Calculated properties

GaAlBiSb (space group Cc) | r2SCAN | density 5.800 g/cm³ | mean distance to the nearest neighbour 2.688 Å | lattice constant a 8.848 Å | lattice constant b 8.848 Å | lattice constant c 7.658 Å | β of the conventional cell 125.3 °
Y6InBiO2 (space group Fm-3m) | AM05 | density of states within about 0.4 eV of the Fermi level 0.825 states/eV per atom | energy of mixing from Y3InO and Y3BiO in the Pm-3m structure 2.828 meV/atom
Ga5SbAs4 (space group I-4) | HISS | theoretical smallest direct gap 1.663 eV | hole mass (harmonic mean over directions) 0.146 m_e | shear modulus (Hill average) 49.73 GPa | Young's modulus (Hill average) 122.1 GPa | elastic constant C11 131.6 GPa | elastic constant C12 41.34 GPa
CsK3Te2 (space group P-4m2) | PBEsol | elastic constant C13 8.92 GPa | elastic constant C33 21.79 GPa | elastic constant C44 4.44 GPa | Poisson's ratio (Hill average) 0.323 | longitudinal speed of sound in a polycrystal 2.639 km/s | transverse speed of sound in a polycrystal 1.351 km/s
SnCu (space group Cmcm) | r2SCAN | lattice constant a 3.833 Å | lattice constant b 9.308 Å | lattice constant c 4.080 Å | density 8.318 g/cm³ | mean distance to the nearest neighbour 2.573 Å
Mg2GeSiSb4 (space group I-4) | AK13 | theoretical band gap 1.22 eV
Cs2CaTeS (space group Ima2) | LDA | mean electron effective mass 0.31 m_e
SrNiZnGa (space group R3m), same cell size and shape as SrAgZnGa | PBEsol | lowest optical phonon at the zone centre (negative if imaginary) 56.28 cm⁻¹
LiIn2AlCl6 (space group Fm-3m) | LDA | formation energy -1.47 eV/atom
Sc2HfS4 (space group Cmmm) | WC | density of states within about 0.2 eV of the Fermi level 0.403 states/eV per atom
Ta2TiSi2C5 (space group P3m1), -3% (11-20) biaxial strain | PBEsol (remark: without LO-TO splitting) | highest zone-center phonon frequency 798 cm-1
ScInAl2N4 (space group Cm) | LDA | mean electron effective mass 0.60 m_e